Simulation summary

transition-state theory on HSE06-D3(BJ)//r2SCAN+rVV10 predicts that the reaction GaCH3(g) + H* → GaH(CH3)* (insertion in a surface bond) at a surface Ge atom next to Si on H:Si(001)-2×1 (2.36 nm² cell) (remark: not checked against measurements) has a log10 of the first-order rate constant in s⁻¹ for barrier crossing from the adsorbed state at 800 °C of 7.6 and a log10 of the first-order rate constant in s⁻¹ for barrier crossing from the adsorbed state at 1000 °C of 8.3. r2SCAN meta-GGA predicts that the rock-salt HfN Σ3 (551̄)/(117)[11̄0] asymmetric tilt grain boundary (remark: not checked against measurements; the cut leaves faces that lie above the crystal's plain ones) has a separation energy of 3.71 J/m^2. ωB97M-V//r2SCAN+rVV10 gives chlorotrimethylsilane adsorbed on methylated amorphous SiO₂ as a model for SiOCH, with 2.8 Si–CH₃ nm⁻² and 1.4 OH nm⁻² (1.45 nm² cell) (remark: not checked against measurements; one patch of a glass that a learned potential made; the slab may have a lower form) an adsorption energy for molecular (undissociated) adsorption, negative if favorable of -0.64 eV. r2SCAN+rVV10 predicts that a wurtzite Al₀.₆₇Sc₀.₃₃N(0001) capacitor with short-circuited Al(111) electrodes (8 cation planes thick, ordered alloy with zigzag chains of the rarer cation, fcc Al strained to fit the film, abrupt single-domain model, with 1/3 H added for each outermost cation at its top interface, polarized toward the top interface, planes counted from the interface that the polarization points away from) (remark: not checked against measurements; an electrode reconstructed) has a layer-averaged cation Bader charge (cation layer 7) of 2.23 e and a layer-averaged cation Bader charge (cation layer 8) of 2.10 e. ωB97M-V//r2SCAN+rVV10 predicts that B2H6 adsorbed on hydroxylated monoclinic HfO2(-111), with 2.3 terminal OH and 2.3 bridging OH per nm² (coverage 0.76 per nm², reacted: 1 of its B on 1 O, 2 of its H on 1 Hf, rearranged, and in the adsorbate 1 B-H bond opened) (remark: not checked against measurements; other products may be lower) has an adsorption energy of the reacted state relative to the gas-phase molecule (negative if exothermic) of -1.30 eV. r2SCAN ΔSCF predicts that substitutional Ge complexed with substitutional Se in Si (charge +2, atom: Si with 3 Si at 2.35 to 2.36 Å and 1 Se at 2.49 Å, 2.5 Å from the defect) (remark: such values missed their lab check; one k-point can split like atoms by about 0.3 eV; the frozen core may make Si's shifts 10 to 20% too large) has an initial-state contribution to the Si 2p core-level shift relative to the perfect crystal of 1.48 eV. PBE0-D3(BJ) gives the gas-phase reaction ScH3 → ScH2 + H (remark: not checked against measurements) a bond dissociation enthalpy (BDE) at 298 K of 279.0 kJ/mol and a ΔS of reaction at T = 298 K and p = 1 bar of 110 J/(mol K). PBE0-D3(BJ) on r2SCAN+rVV10 geometries gives the reaction Si-O + H2S → Si-SH + H-O of one molecule with one Si-O bond in organosilicate glass (SiCOH) with two methyl groups to three Si (modelled as Si27C18O45H54) (at one 1.63 Å bond picked for a low transition state, with the attacked Si bonded to 3 O and 1 C, and the leaving O to 2 Si at an angle of 140° to the bond) (remark: barely checked against measurements; the glass is a bond-switching model; probably about 0.2 eV too low, to judge by coupled cluster on molecules) an energy of the activated complex relative to the free gas and the bare glass of 1.37 eV and a reaction barrier measured from the molecule's most stable state beside the bond of 1.78 eV. ωB97M-V//r2SCAN+rVV10 gives ZnEt2 adsorbed on bare α-Al2O3(0001) (coverage 0.73 per nm², intact) (remark: not checked against measurements; at best metastable, as a reacted form is lower in r2SCAN+rVV10) an E_slab+ads − E_slab − E_ads,free of -2.17 eV. harmonic transition-state theory on optB88-vdW//rev-vdW-DF2 gives the reaction MoHCp2* → MoCp2* + H* on Si-terminated tetragonal MoSi2(112) (remark: the same calculation in rev-vdW-DF2 missed its lab check on barriers) a log10 of the forward rate constant in s⁻¹ at 200 °C of 10.3, a log10 of the forward rate constant in s⁻¹ at 300 °C of 11.0, a log10 of the forward rate constant in s⁻¹ at 400 °C of 11.4 and a common logarithm of the rate constant of the back reaction in s⁻¹ per site, at 300 °C and unit coverages of 6.7. TASK on r2SCAN geometries predicts that 4H-SiC (space group P6₃mc) in which Ga replaces 2.08% of the Si atoms (1.0×10²¹ cm⁻³) (periodic array of neutral dopants, site beside 4 C (hexagonal), at the undoped r2SCAN lattice, site symmetry 3m, no spin-orbit coupling) (remark: not checked against measurements; another form is close in energy, and other methods may prefer it) has a distance of EF below the VB edge of 0.145 eV and a CBM position above EF of 3.088 eV. r2SCAN+rVV10 gives tantalum cluster containing 5 atoms, supported on iridium(111) (lowest flat-lying form) a smallest Ta-Ta separation within the cluster of 2.78 Å, a shortest distance to a surface Ir atom of 2.44 Å, a sum of the Bader charges of the cluster atoms of 3.99 e, a net spin magnetisation of the cluster by Hirshfeld partitioning of 2.4 Bohr magnetons and a cluster–support adhesion energy, E_adh (gas-phase cluster fixed in the adsorbed geometry as reference, positive for binding) of 25.10 eV.